Calculated properties

Within PBEsol ΔSCF on r²SCAN+rVV10 geometries, a surface Co atom (bonded to 9 Co, and to Hf of the adsorbate; 0.2 Å below the adsorbate-free surface's top heavy atom) beside intact adsorbed HfI4 on adsorbate-free Co(0001) (coverage 1.19 per nm²) (remark: its lab check passed, but had no case like this; its calibration, in a metal, may not carry over; about the mean of a spin-split line) is found to have a Co 2p3/2 BE (vs. EF, one-point calibration to experiment) of 778.41 eV.